Formula	System	Method	Remark	Result
intermediate in the aqueous cleavage of the Si-O bond of Si(CH3)2(OH)-OSiH3 (a cluster model of a low-k organosilicate) by water (helped by H3PO4)	3 further explicit waters, etchant at 1 mol/L, associative path; at this point: adduct	ωB97M-V/SMD//B3LYP-D4	-	Wiberg index of the scissile Si–O bond to the leaving group 0.26; IAO partial charge of the central Si 1.65 e; IAO atomic charge on the departing O atom -0.85 e
wurtzite Ga0.75Sc0.25N with B on 8.33% of the cation sites	stress-free, one quasi-random Ga32Sc12B4N48 cell, single domain	DFT-LDA	the same calculation in r2SCAN+rVV10 missed its lab check	d33 piezoelectric coefficient 9.6 pm/V; d31 piezoelectric coefficient -3.8 pm/V; d15 piezoelectric coefficient -3.4 pm/V; effective thin-film piezoelectric constant d33,f, clamped in plane, along c 6.29 pm/V